Simulation summary

When MnCoGa in I4mm (j: 0.64, double counting: fixed, bands: r2scan, kelvin: 600) is calculated with r2SCAN+DMFT at 600 K with J = 0.64 eV and a fixed double counting, the relative change in resistivity for a tenfold reduction in the assumed scattering rate is 7 %, the S²σ (paramagnetic, DMFT, T = 600 K) is 0.6 μW/(cm K²) and the κe(600 K) from paramagnetic DMFT is 9.3 W m-1 K-1.
We ran r2SCAN+DMFT at 600 K with a fixed double counting on LiMgPdSn-type VFeCoAl and found that its relative change in resistivity for a tenfold reduction in the assumed scattering rate is 42 % and its κe(600 K) from paramagnetic DMFT is 7.2 W m-1 K-1.
When FeNi2B in Pnma, no. 62 is calculated with r2SCAN+DMFT at 600 K with a fixed double counting, the relative change in resistivity for a tenfold reduction in the assumed scattering rate is 4 %, the S²σ (paramagnetic, DMFT, T = 600 K) is 0.2 μW/(cm K²) and the κe(600 K) from paramagnetic DMFT is 12.1 W m-1 K-1.
We ran r2SCAN+DMFT at 600 K with a fixed double counting on Re12Os17 in I-43m, no. 217 and found that its relative change in resistivity for a tenfold reduction in the assumed scattering rate is 68 %.
We ran r2SCAN+DMFT at 600 K on CuNi3O6 in Cmmm, no. 65 and found that its relative change in resistivity for a tenfold reduction in the assumed scattering rate is 43 % and its κe(600 K) from paramagnetic DMFT is 6.4 W m-1 K-1.
We ran r2SCAN+DMFT at 600 K with J = 0.9 eV and a fixed double counting on TaMn3 in Fm-3m, no. 225 (j: 0.9, double counting: fixed, bands: r2scan, kelvin: 600) and found that its relative change in resistivity for a tenfold reduction in the assumed scattering rate is 11 %, its S²σ (paramagnetic, DMFT, T = 600 K) is 0.8 μW/(cm K²) and its κe(600 K) from paramagnetic DMFT is 13.7 W m-1 K-1.
We ran r2SCAN+DMFT at 600 K on SrNiO3 in Pm-3m, no. 221 and found that its relative change in resistivity for a tenfold reduction in the assumed scattering rate is 87 %.